First-principles data

At the r²SCAN+rVV10 level, OH/H-terminated Si(100)-(2×1), one OH and one H per dimer with the OH all on one side of the row, with 2.5 OH per nm² replaced by F (surface area of 1.18 nm² per cell) shows a mean Bader charge before modification of surface Si bonded to 1 F of the added atoms of 0.81 e, a mean QTAIM (Bader) atomic charge of surface Si in the modified surface, 1 added F attached of 0.81 e, a mean d(Si–Si) of intact back bonds, pre-modification, surface Si receiving 1 added F of 2.379 angstrom and a mean Si–Si back-bond length after modification, intact back bonds of surface Si bonded to 1 added F of 2.376 angstrom.
At the DD-PBE0 on HSE06 geometries level, a vacancy of O next to interstitial H in Si2N2O [Cmc21] (charge -2, spin 1/2, about C1 symmetry, nucleus: Si with 1 H at 1.56 Å, 3 N at 1.89 to 2.03 Å and 1 Si at 2.29 Å, with the most spin) shows a Voronoi atomic spin population ρ of 0.317 electrons.
At the rev-vdW-DF2 level, Cu(CF3C(O)CC(CF3)O)(hfac) adsorbed on Al-terminated θ-CuAl2(001) (hfac: hexafluoroacetylacetonate) shows a shortest Cu–Al bond length between adsorbate and surface of 2.47 angstrom, a shortest Cu-Cu bond length at the adsorbate/surface interface of 2.65 angstrom, a shortest O–Al bond length between adsorbate and surface of 1.81 angstrom, a shortest C–Al bond length between adsorbate and surface of 2.00 angstrom, a Cu–O bond distance in the adsorbate of 2.18 angstrom and a largest O-C bond length inside the adsorbate of 1.52 angstrom.
At the PBE0-D3(BJ)//ωB97X-D3(BJ) level, gaseous Ru(dmpd) (name: (2,4-dimethylpentadienyl)ruthenium) (remark: not checked against measurements) shows a first vertical ionization energy of 5.71 eV, an adiabatic ionization energy (AIE) of 5.55 eV, an electron affinity (vertical) of 0.43 eV, an EA (adiabatic) of 0.57 eV and a VDE (anion) of 0.63 eV.
At the DFT (r2SCAN) level, a vacancy of O in cubic Y2O3 [Ia-3] (charge 0) (remark: leaves out electrons in basins with no nucleus) shows a mean net Bader charge of 2 yttrium atoms located 2.3 Å from the center of the defect (algebraically lower of 2 site types there) of 1.94 e, a partial charge q from Bader analysis of one Y atom 2.3 Å away from the defect center, the higher in signed value of 2 types there of 2.02 e, a QTAIM charge of a single Y atom 2.4 Å away from the defect centre of 2.06 e, an average Bader charge of 4 O atoms 2.9 Å from the defect center of -1.48 e, a QTAIM charge of a single O atom 3.1 Å away from the defect centre of -1.49 e and an average Bader charge of 4 O atoms 3.5 Å from the defect center of -1.47 e.
At the RPBE//rev-vdW-DF2 level, CH3I* → CH3* + I* on the Si-terminated tetragonal MoSi2(112) surface (remark: not checked against measurements) shows a reaction energy for separately adsorbed reactants and products of -2.12 eV.
According to r²SCAN+rVV10//rev-vdW-DF2, the ε-TaN(10-11) surface reaction Ta(NH)F(ad) + H(ad) → Ta(NH)(ad) + HF(ad) (N termination) (remark: the same calculation in rev-vdW-DF2 missed its lab check; a reactant or product has no intact minimum) has an Ea relative to separately adsorbed reactants of 3.99 eV.
At the DFT (LDA) level, wurtzite AlN doped with Hf (6.25% of cation sites), charge-compensated by cation vacancies (2.08% of cation sites) (stress-free, Al44Hf3N48 SQS supercell, one configuration) shows a κ⊥ (static, perpendicular to c, fixed strain) of 8.60 and an εzz (static, z ∥ c) at constant strain of 10.49.
At the a mean-field microkinetic model on optB88-vdW//rev-vdW-DF2 (worse than guessing on published processes) level, thermal ALD of Rh on Rh(111) using CpRh(butadiene) followed by H2O (doses: 10 Pa for 2 s then 100 Pa for 10 s, with 5 s purges) (remark: this model missed its lab check; the precursor already loosens a ligand as it lands; the model has no sink for the precursor's carbon, so any that stays limits growth; no growth of Rh, with solid C favoured; that may be false, as this functional puts deposition too far uphill; not yet steady) shows a net per-cycle Rh growth at 100 °C of 0.013 atoms/nm² and a net per-cycle Rh growth at 300 °C of 0.00 atoms/nm².
At the optB88-vdW//r²SCAN+rVV10 level, the reaction [C6H4N3]* + Hf(NMe2)4 → NMe2* + [C6H4N3]Hf(NMe2)3 (Hf(NMe2)4 = tetrakis(dimethylamido)hafnium) at a full inhibitor layer of benzotriazole (bound by benzotriazole + OH* → C6H4N3* + H2O; 2.1 per nm²), less one molecule per cell, on amorphous SiO2 with 4.1 OH per nm² (1.45 nm² cell) (remark: not checked against measurements; an unconfirmed saddle; one patch of a glass that a learned potential made; the reference layer relaxed to a lower form; the slab has a lower form) shows an apparent activation energy relative to the separated reactants of -0.82 eV and an activation energy Ea referenced to the adsorbed state of 0.34 eV.
According to optB88-vdW//rev-vdW-DF2, NiCl* → Ni* + Cl* on Si-terminated NiSi2(111) (remark: the same calculation in rev-vdW-DF2 missed its lab check) has an activation energy (Ea) relative to the adsorbed reactant state of 1.00 eV.
At the PBEsol ΔSCF on r²SCAN+rVV10 geometries level, a C atom (in C6H18N3Si; bonded to 3 H and N; C-N 1.45 Å) of reacted SiH(NMe2)3 (split into C6H18N3Si (on Ru) and H (on Ru)) on bare Ru(0001) (coverage 0.99 per nm²) (remark: its lab check passed, but had no case like this; other products may be lower; the hole is probably overscreened in this small cell) shows a C 1s core-level binding energy relative to EF (calibrated against one experimental peak) of 285.41 eV.
According to DFT (r2SCAN), polarite (Pd2PbBi) (crystal structure from r2SCAN, cell edges b, a, c in order of increasing length) has a G/A (ballistic) across (111) of 0.388 ×10¹⁵ S/m².
At the r²SCAN-D4//ωB97X-D3(BJ) level, gaseous Ta(NEtMe) (name: (ethylmethylamido)tantalum) (remark: not checked against measurements; not a one-electron transition, so may not be a spectrum's first strong band) shows a first vertical ionization energy of 6.39 eV.
At the DFT (r2SCAN) level, Na interstitial migration in anatase (titanium dioxide) (path: the lowest for long-range travel, charge +1) (remark: not checked against measurements) shows a migration energy of 0.52 eV, an activation volume for migration (positive when the barrier increases with pressure) of 3.1 Å^3, a strain derivative of the migration barrier for biaxial strain in the (001) plane (tensile positive) of 48 meV/%, a (∂Em/∂ε)_min over orientations, uniaxial stress along [100], tension positive of -79 meV/% and a largest (most positive) strain coefficient of the migration energy among orientations, under uniaxial tension along [100] of 118 meV/%.
According to scalar-relativistic r²SCAN, an isolated neutral N–Y atom pair (head-on impact, CM-frame energies, lowest electronic state obtained) (remark: not checked against measurements) has a closest-approach distance at 1 eV of 1.364 angstrom, a closest-approach distance at 3 eV of 1.314 angstrom, a closest-approach distance at 10 eV of 1.199 angstrom, a closest-approach distance at 30 eV of 1.038 angstrom, a closest-approach distance at 100 eV of 0.831 angstrom and a closest-approach distance at 300 eV of 0.626 angstrom.
At the scalar-relativistic r²SCAN level, an isolated pair of neutral He and F atoms (lowest electronic state found, classical scattering by the repulsive part of the potential, F striking He at rest, by laboratory energy) (remark: not checked against measurements) shows a nuclear stopping cross-section εn at an incident energy of 575 eV of 98.2 eV Å², a nuclear stopping cross-section εn at an incident energy of 1724 eV of 135 eV Å², a nuclear stopping cross-section εn at an incident energy of 5747 eV of 150 eV Å² and a nuclear stopping cross-section εn at an incident energy of 17240 eV of 121 eV Å².
At the LAK on r²SCAN geometries level, a Ga atom (bonded to 5 O; 3.84 Å from the defect) at an O vacancy holding two H (charge 0; as two H on metals; the missing O was bonded to 2 Ga and 1 Zn; nearest metals Zn at 1.8 Å, Ga at 2.0 Å, Ga at 2.2 Å, In at 3.6 Å and Zn at 3.7 Å) in a-InGaZnO4 (cooling rate 270 K/ps) (remark: such values missed their lab check; a learned potential made the glass; includes a lasting rearrangement of the glass) shows a ⁷¹Ga NMR quadrupolar coupling parameter C_Q of -26.5 MHz.
According to r²SCAN+rVV10, single Pb atom on unsupported 1H-phase WSe2 monolayer with one W atom removed (remark: not checked against measurements; assumes that the spin changes freely; leaving the opening costs more) has an out-of-plane migration barrier through the layer, starting at the deepest site of 1.52 eV.
At the HSE06 ΔSCF on r²SCAN+rVV10 geometries level, a C atom (bonded to 2 H, C and S) of intact adsorbed EtSH on bare (110) face of GaAs (surface coverage 0.74 nm⁻²) (remark: its lab check passed, but had no case like this; less sure, as electrons probably drifted into a level that the hole pulls down) shows a C 1s core-electron binding energy (CEBE) from the adsorbate-free substrate's vacuum level on a scale anchored to one measured line of 290.82 eV.
At the ωB97X-D3(BJ) level, gaseous Ti(NH3) (name: amminetitanium) shows a zero-point vibrational energy of 1.006 eV, a harmonic frequency of the softest vibrational mode of 263 1/cm and a largest harmonic wavenumber of 3568 1/cm.
At the CCSD(T)//ωB97X-D3(BJ) level, the gas-phase dissociative ionization e⁻ + AlCl(NHtBu) → Al(NHtBu)⁺ + Cl + 2 e⁻ (remark: not checked against measurements) shows a thermodynamic threshold (T = 0 K) of 11.19 eV.
At the rev-vdW-DF2//r²SCAN+rVV10 level, AlMe2Cl adsorbed on Ge(100)-(2×1), with one OH and one H on each dimer, and every OH on the same side of the row (associative (non-dissociative) adsorption at 0.78 nm⁻²) (remark: not checked against measurements) shows an adsorption energy referenced to half a gas-phase [AlMe2Cl]2 molecule of -1.12 eV.
According to r²SCAN on r²SCAN+rVV10 geometries, 2H-MoSe2 (P63/mmc) with Ta on 12.5% of the Mo sites (2.0×10²¹ cm⁻³) (bulk layered crystal, periodic array of neutral dopants, at the undoped r2SCAN+rVV10 lattice, no spin-orbit coupling) (remark: not checked against measurements) has an energy of the conduction valley at 0.25 of the way from K to H relative to the band edge (undoped host) of 0.179 eV, a change on doping in the energy of the conduction valley at 0.25 of the way from K to H relative to the band edge of 0.023 eV, a depth of the valence valley at K below the valence band edge (undoped host) of 0.323 eV and a change on doping in the depth of the valence valley at K below the valence band edge of 0.042 eV.